DFT results

Compound	Case	Theory	Remark	¹⁷O NMR quadrupolar coupling parameter C_Q [MHz]	Asymmetry parameter of the nuclear quadrupole interaction
amorphous InGaZnO4 quenched at 3 K/ps	O atom (of a hydroxyl; neighbours Zn at 1.93 Å (which has 4 O), Zn at 2.04 Å (4 O), In at 2.23 Å (6 O); H at 0.999 Å; 1.0 Å from the defect) at interstitial H (charge -1; as a hydroxyl; nearest metals Ga at 2.3 Å, Zn at 2.5 Å, Zn at 2.6 Å, In at 3.0 Å and Zn at 3.1 Å)	LAK on r2SCAN geometries	such values missed their lab check; a learned potential made the glass; it may ionize in a larger cell; metals trap two of the electrons, and in HSE06 such forms are almost never as stable as charge +1	-4.66	0.22
amorphous indium gallium zinc oxide with an atomic ratio of In:Ga:Zn = 2:1:1	O atom (bonded to 3 In and 1 Ga; 3.65 Å from the defect) at an O vacancy holding one H (charge +1; as H on metal; the missing O was bonded to 2 In and 1 Ga; nearest metals In at 2.1 Å, In at 2.1 Å, Ga at 2.8 Å, Zn at 3.7 Å and Ga at 3.9 Å)	DFT-r2SCAN	such values missed their lab check; a learned potential made the glass; includes a lasting rearrangement of the glass	3.35	0.30